formula & symmetry & method & energy separation to the next valence band of the same spin [eV] \\
\hline
Rb3Np3SnS8 & R-3m & r2SCAN+rVV10 & 0.00 \\